Within PBEsol+D3(BJ), Mg$_3$ZnCd$_2$Te$_6$ in Cm (remark: doubtful: it includes the strain energy of another functional's geometry) is found to have an enthalpy of mixing ΔH$_{mix}$ from the R3m end members MgCdTe$_2$ and MgZnTe$_2$ of -2.584 meV/atom.